Simulation summary

[r²SCAN] ZrNiGe (210) (space group #62), spin-restricted: surface formation energy = 1.83 J/m²
[r²SCAN] Co5Ge (space group P-3m1), (10-13) surface: surface formation energy = 2.17 J/m²
[r²SCAN] RuSn4Te2 (0001) (space group #164): surface formation energy = 0.04 J/m²
[r²SCAN] SrLaHfTaO7 (100) (space group #74): surface formation energy = 1.30 J/m²
[r²SCAN] Na2Ca11Mg21Ga2O36 (10-10) (space group #164) (remark: may be polar): surface formation energy = 2.08 J/m²
[r²SCAN] Nb2Au2Hg7Pb5S4 (001) (space group #6): surface formation energy = 0.06 J/m²
[r²SCAN] Ni15OsIr2Zn2 (10-17) (space group #166): surface formation energy = 2.38 J/m²
[r²SCAN] NiZnAs (100) (space group #215), spin-restricted: surface formation energy = 1.09 J/m²